Simulation summary

## Ti6Ru5Ir (Immm, no. 71), manganese dopant on a titanium site (next to 2 Ir and 6 Ru), 1 of 12 replaced
DFT (PBEsol) results
remark: doubtful: it relaxed to a cell whose proportions differ from the given one's by over 8%
near-Fermi-level density of states (DOS, window half-width ≈ 0.4 eV): 0.366 states/eV per atom
spin polarization near the Fermi level: 18.35 %
total spin moment ms of the cell: 4.472 μB
largest local magnetic moment (spin contribution): 3.617 μB

## CuAu2Te4 (C2/m, no. 12), (110) slab, 7.9 Å thick
BEEF-vdW results
WF: 5.1 eV